reaction CH* → C* + H* on Al/Cu-terminated η2-CuAl(001) (axes b < c < a) by harmonic transition-state theory on optB88-vdW//rev-vdW-DF2 (remark: the same calculation in rev-vdW-DF2 missed its lab check on barriers) => log10(k$_{f}$/s⁻¹) at 200 °C -5.4, log10(k$_{f}$/s⁻¹) at 300 °C -2.1, log10(k$_{f}$/s⁻¹) at 400 °C 0.2, log10 k$_{b}$ (s⁻¹ per site, unit coverages) at 300 °C 3.2
MoCl$_{5}$ + SiH$_{3}$ → MoCl$_{4}$ + SiH$_{3}$Cl reaction with all species adsorbed on Si-terminated Mo$_{5}$Si$_{3}$(110) by harmonic transition-state theory on r2SCAN+rVV10//rev-vdW-DF2 (remark: the same calculation in rev-vdW-DF2 missed its lab check on barriers; a much lower path may exist; only an estimate, as no saddle converged; further bonds break past the saddle) => lg(k$_{f}$/s⁻¹) at 200 °C, site-normalised, unit coverages -13.2, lg(k$_{f}$/s⁻¹) at 300 °C, site-normalised, unit coverages -8.4, lg(k$_{f}$/s⁻¹) at 400 °C, site-normalised, unit coverages -5.0